Calculated properties

Crystal	Symmetry	Theory	Result
Sr6Ag2O	P2_1/c, No. 14	r2SCAN meta-GGA	number of 4d electrons per silver atom in filled states 9.9; Ag 4d-band center vs. EF (occupied states) -5.03 eV; number of 2p electrons per oxygen atom in filled states 5.4; O 2p-band center vs. EF (occupied states) -4.32 eV
CsAlP2Se3S4	C2, No. 5	r2SCAN+rVV10	number of 5p electrons per cesium atom in filled states 6.0; Cs 5p-band center vs. VBM (occupied states) -7.45 eV; number of 3p electrons per aluminum atom in filled states 1.7; number of 3p electrons per phosphorus atom in filled states 2.9; number of 4p electrons per selenium atom in filled states 4.4; Se 4p-band center vs. VBM (occupied states) -2.05 eV